With r2SCAN+rVV10, we obtain for HfCl4 adsorbed on Ru(10-10) (clean surface) (surface cell area 0.92 nm²) (remark: r2SCAN+rVV10's magnetism here may be an artefact) a change in the cell's dipole moment on adsorption (positive if its positive end points outward) of -0.01 e Å, a change in work function on adsorption of 0.03 eV, a zero-point correction to the adsorption energy of 0.02 eV and a harmonic entropy of adsorption (250 °C, 1 bar) of -185 J/(mol K).

With ωB97M-V//ωB97X-D3(BJ), we obtain for the gas-phase dissociation CuH(hfac)⁻ → CuH + hfac⁻ (hfac: hexafluoroacetylacetonato) (remark: not checked against measurements; the double hybrid and the other functionals disagree) a dissociation energy at 0 K of 1.64 eV.

With HSE06 ΔSCF on r2SCAN+rVV10 geometries, we obtain for an F atom (bonded to Si of the surface; one of 2 alike) of reacted SF6 (split into F4S (with no bond to the surface) and 2 × F (on Si)) on (2×1)-reconstructed Si(100) surface with one Si–OH and one Si–H per dimer, all Si–OH on the same side of the row (coverage 0.85 × 10¹⁴ cm⁻²) (remark: its lab check passed, but had no case like this; other products may be lower) a core-level F 1s binding energy (from the vacuum level of the adsorbate-free surface, calibrated to one measured line) of 690.10 eV.

With r²SCAN, we obtain for an O atom (bonded to 1 In and 3 Zn; 2.84 Å from the defect) at an O vacancy (charge 0; the missing O was bonded to 1 Ga and 2 Zn; nearest metals Ga at 1.4 Å, Zn at 1.6 Å, Zn at 2.4 Å, Zn at 3.2 Å and In at 3.5 Å) in low-density a-InGaZnO4 (ρ = 5.24 g/cm³) (remark: not checked against measurements; a learned potential made the glass; with the core hole its sign may differ) an initial-state O 1s binding-energy shift (relative to its element's mean in the defect-free film) of 0.05 eV and an initial-state O 1s binding-energy shift (relative to the same atom without the defect) of -0.12 eV.

With GGA-PBEsol, we obtain for a substitutional Sn impurity (Sn(Ag)) in Ag (metallic silver) (remark: this method missed its lab check) an isotropic principal value of the elastic dipole (positive if it expands the crystal) of 4.5 eV.

Calculations on gaseous Ni(CO)2(PF3) (name: dicarbonyl(trifluorophosphine)nickel) with binary-encounter-Bethe (BEB) theory on Hartree-Fock orbitals with an ωB97M-V threshold (remark: not checked against measurements; its ionization threshold is unsure; Hartree-Fock's electronic state may differ from DFT's) yield a total electron-impact ionization cross section at 70 eV of 11.9 Å², a total electron-impact ionization cross section at 100 eV of 12.9 Å², a total electron-impact ionization cross section at 200 eV of 12.0 Å², a total electron-impact ionization cross section at 500 eV of 8.17 Å² and a total electron-impact ionization cross section at 1000 eV of 5.28 Å².

Calculations on an O atom (bonded to 4 Hf at 2.07 to 2.36 Å; 5.0 Å into the monoclinic HfO2(001) from the electrode's outer plane) in a stack of monoclinic HfO2(001) between TaC(001) electrodes with r2SCAN ΔSCF (remark: atoms' shifts narrowly missed their lab check; one small model of the interface; the oxide's binding energies are probably too high) yield a core-level O 1s binding energy (from the Fermi level, calibrated to one measured line) of 531.95 eV.

Calculations on gaseous Sn(dmamp)2 (name: bis(1-dimethylamino-2-methyl-2-propoxo)tin) with ωB97X-D3(BJ) yield a zero-point energy of 10.977 eV.

With CCSD(T)//ωB97X-D3(BJ), we obtain for the gas-phase dissociation SeCl(NMe2) → SeCl + NMe2 (remark: not checked against measurements) a bond dissociation energy at 0 K of 2.40 eV.

With PBEsol + Boltzmann transport with a constant mean free path, we obtain for Pd13Ga5 (space group C2/m) (r2SCAN structure, axes b < c < a) (remark: the same calculation in r2SCAN missed its lab check) an ordinary weak-field Hall coefficient at 295 K (negative if electron-like) (averaged over directions) of -2.53 ×10⁻¹⁰ m³/C.

With optB88-vdW//rev-vdW-DF2, we obtain for oxygen atom transfer from the adsorbed CH(O)CHCHCHCH ring to the Co(0001) surface to leave adsorbed Cp (remark: the same calculation in rev-vdW-DF2 missed its lab check) an activation barrier from the adsorbed reactant of 0.34 eV.

Calculations on loss of Br⁻ from gaseous RhOBr⁻ to give RhO with ωB97M-V//ωB97X-D3(BJ) (remark: not checked against measurements) yield a dissociation energy at 0 K of 2.48 eV.

With r²SCAN, we obtain for an In atom (bonded to 6 O; 3.98 Å from the defect) at an O vacancy holding two H (charge 0; as two H on metals; the missing O was bonded to 1 In and 2 Ga; nearest metals Ga at 1.9 Å, Ga at 2.0 Å, In at 2.2 Å, In at 3.5 Å and Ga at 3.7 Å) in indium gallium oxide (amorphous, 1 In per 1 Ga) (remark: such values missed their lab check, which had only other elements; a learned potential made the glass) a quadrupole coupling C_Q of ¹¹⁵In of -220 MHz and a field-gradient asymmetry η of 0.46.

Calculations on atomic H on the Si-terminated MnP-type RhSi(011) surface (axes b < a < c, 1.3 H atoms/nm², most stable site) with rev-vdW-DF2 (remark: this method missed its lab check on pure metals) yield an adsorption energy (H taken from gaseous ½ H2, negative if exothermic) of -0.28 eV.

With RPBE-D3//r2SCAN+rVV10, we obtain for OH adsorbed on bare β-Si3N4(0001) (coverage 0.67 per nm², intact) (remark: not checked against measurements; the surface is metastable, as it has a lower form) an adsorption energy (negative if bound) of -4.16 eV.

With r2SCAN-D4/SMD//B3LYP-D4, we obtain for the aqueous cleavage of the Si-N bond of SiH3-NHSiH3 (a cluster model of hydrogen-rich nitride or polysilazane) by F⁻ (with 3 extra explicit water molecules and 1 M etchant, via an associative route) (remark: this method missed its lab check; the change with temperature is unreliable; rough, as its top isn't a saddle; ωB97M-V's Si-N barriers are far below those from measured etch rates) a log10 of the Eyring rate per bond in s⁻¹ (80 °C, 1 mol/L of etchant) of 1.2.

Calculations on the elementary step CH* → C* + H* on CoSi(100) (Co/Si-terminated) with harmonic transition-state theory on rev-vdW-DF2 (remark: this method missed its lab check on barriers) yield a log10 of the forward rate constant in s⁻¹ (200 °C) of -4.7, a log10 of the forward rate constant in s⁻¹ (300 °C) of -1.5 and a log10 of the forward rate constant in s⁻¹ (400 °C) of 0.7.

Calculations on gaseous FeCp(NH2) (name: amido(cyclopentadienyl)iron) with ωB97X-D3(BJ) yield a zero-point energy of 2.929 eV.

With PBEsol on r2SCAN geometries, we obtain for the γ-line for a rigid shift of 1/2[1-10] on the (111) plane of cubic AlSb (aluminium antimonide) (space group F-43m) (shuffle-set slip, in-plane biaxial strain of −2% (negative = compressive)) (remark: not checked against measurements) a unstable stacking fault energy (also relaxed sideways) of 665 mJ/m².

Calculations on the Rh(CH2CHCH2)(CO)2/(CH3)2NNH2 thermal ALD process for Rh on Rh(111) (doses: 10 Pa for 2 s then 100 Pa for 10 s, with 5 s purges) with a mean-field microkinetic model on rev-vdW-DF2 (worse than guessing on published processes) (remark: this model missed its lab check; the model has no sink for the precursor's carbon, so any that stays limits growth; by-products leave only because the model's crowding weakens their binding; unlimited, CVD-like growth from an endless supply of gas, with solid C favoured) yield a net Rh growth per cycle (300 °C) of 17 atoms/nm² and a net Rh growth per cycle (400 °C) of 300 atoms/nm².

Calculations on B in place of one Mo atom 1.1 Å below the Si-terminated tetragonal MoSi2(112) surface (B relaxes off the site) with rev-vdW-DF2 (remark: metastable, as a structure with a displaced host atom lies lower) yield a height of B above the clean surface's top atoms of -1.85 Å, a displacement of B from the lattice site of 1.09 Å, a distance from B to the nearest Si of 2.04 Å, a distance from B to the nearest Mo of 2.31 Å, a Bader charge of B of -1.36 e and a largest displacement of a host atom of 1.19 Å.

Calculations on the aqueous cleavage of the Si-N bond of SiF3-NHSiH3 (a cluster model of silicon nitride) by acetic acid (3 further explicit waters, etchant at 1 mol/L, an alternative to the lowest path found, associative path) with r2SCAN-D4/SMD//B3LYP-D4 (remark: this method missed its lab check; rough, as a constrained structure stands in for a saddle; ωB97M-V's Si-N barriers are far below those from measured etch rates) yield a Gibbs energy barrier at 25 °C (largest rise from the reactants or any minimum reached first) of 43.7 kJ/mol.

Calculations on the reaction TiHNCl* → TiHCl* + N* on N/Ti-terminated TiN(100) with rev-vdW-DF2 (remark: this method missed its lab check) yield an activation barrier from the adsorbed reactant of 2.97 eV.

With scalar-relativistic ωB97M-V, we obtain for a two-atom system of uncharged Li and Cs in free space (lowest-energy state found, separate α and β spatial orbitals) (remark: unlike r2SCAN's) a net number of unpaired spins (0.125 Å apart) of 0.00, a net number of unpaired spins (0.4 Å apart) of 0.00, a net number of unpaired spins (0.9 Å apart) of 0.00, a net number of unpaired spins (1 Å apart) of 0.00, a net number of unpaired spins (1.1 Å apart) of 0.00 and a net number of unpaired spins (1.2 Å apart) of 0.00.